Within PBE, B4NP3 [R3m] is found to have a density of 3.003 g/cm³, a mean distance to the nearest neighbour of 1.823 Å, a lattice constant a of 3.088 Å, a lattice constant c of 30.16 Å and a mean distance from the B site to its first shell of neighbours of 1.882 Å.